Within r²SCAN+D3(BJ), Al on the Ga site (Al_Ga) (site 3 of 4) in Ga₆As₅Sb (R3) (1 in 12) (remark: doubtful: it includes the strain energy of another functional's geometry) is found to have a substitutional energy of -0.3 eV.
Within HSE, N on the O site (N_O) (site 8 of 8) in magnesium zinc oxide (MgZn₇O₈) (P3m1) (12.5% N) (remark: doubtful) is found to have a total spin magnetic moment of the cell of 0.353 Bohr magnetons and a largest atomic spin magnetic moment of 0.219 Bohr magnetons.